Computed values

[hybrid DFT (HSE06)] scheelite-type CaMoO4 (I41/a), +3% uniaxial strain along [110], other dimensions held: mean nearest-neighbor separation = 1.880 Å, minimum first-shell distance around Mo = 1.764 Å, maximum distance from Mo to its first-shell neighbors = 1.765 Å
[DFT (r2SCAN)] Mg6Al2N (Fm-3m), on the lattice of Mg6Ga2N: mean nearest-neighbor separation = 2.318 Å, mean distance between the aluminum site and the 12 closest atoms = 3.032 Å
[DFT (r2SCAN)] IrNiCu (No. 107), in the CoNiCu lattice: mean nearest-neighbor separation = 2.440 Å, mean distance between the iridium site and the 12 closest atoms = 2.515 Å
[hybrid DFT (HSE06)] PoO2 (Fm-3m), +3% biaxial strain in the (001) plane, other dimensions held: mean nearest-neighbor separation = 2.396 Å, minimum first-shell distance around Po = 2.396 Å, maximum distance from Po to its first-shell neighbors = 2.396 Å
[DFT (r2SCAN)] ε-Au3In, uniaxial strain ∥ [001]: -3%, transverse dimensions constant: mean nearest-neighbor separation = 2.895 Å, minimum first-shell distance around Au = 2.893 Å, maximum distance from Au to its first-shell neighbors = 3.022 Å
[DFT (r2SCAN)] CdPbPAs (No. 160), in the CdSnPAs lattice: mean nearest-neighbor separation = 2.567 Å, mean distance between the lead site and the 4 closest atoms = 2.684 Å
[DFT (r2SCAN)] MgLaAgP2 (P3m1), on the lattice of MgLaAuP2: mean nearest-neighbor separation = 2.658 Å, mean distance between the silver site and the 4 closest atoms = 2.609 Å
[DFT-PBEsol] Sc4Ga2N (No. 139), in the Y4Ga2N lattice: mean nearest-neighbor separation = 2.460 Å, mean first-shell distance at the Sc site = 2.277 Å
[DFT (r2SCAN)] TaV2C2 (No. 166), in the HfV2C2 lattice: mean nearest-neighbor separation = 2.083 Å, mean distance between the tantalum site and the 6 closest atoms = 2.243 Å
[DFT (r2SCAN)] CuAgB2S2Se2 (No. 5), (010) plane strained biaxially by +1.6%, remaining dimensions unchanged: mean nearest-neighbor separation = 2.123 Å, minimum first-shell distance around B = 1.949 Å, maximum distance from B to its first-shell neighbors = 2.132 Å
[DFT (r2SCAN)] ordered SnSe0.75Te0.25 (No. 65), in the Pb4Se3Te lattice: mean nearest-neighbor separation = 3.103 Å, mean distance between the tin site and the 6 closest atoms = 3.135 Å
[DFT (r2SCAN)] TaNi (P4/nmm), on the lattice of TaPd: mean nearest-neighbor separation = 2.672 Å, mean distance between the nickel site and the 14 closest atoms = 2.926 Å
[DFT (r2SCAN)] CaAu2Si2 (No. 139), in the CaAu2Ge2 lattice: mean nearest-neighbor separation = 2.679 Å, mean distance between the silicon site and the 5 closest atoms = 2.576 Å
[DFT (r2SCAN)] ZrCuAl (No. 194), in the TiCuAl lattice: mean nearest-neighbor separation = 2.562 Å, mean distance between the zirconium site and the 14 closest atoms = 2.819 Å
[DFT (r2SCAN)] B1 InP, (110) plane strained biaxially by +1%, remaining dimensions unchanged: mean nearest-neighbor separation = 2.761 Å, minimum first-shell distance around P = 2.761 Å, maximum distance from P to its first-shell neighbors = 2.775 Å
[HSE06+D3] 3R-ZnIn2S4, (0001) plane strained biaxially by +1.5%, remaining dimensions unchanged: mean nearest-neighbor separation = 2.446 Å, minimum first-shell distance around Zn = 2.319 Å, maximum distance from Zn to its first-shell neighbors = 2.649 Å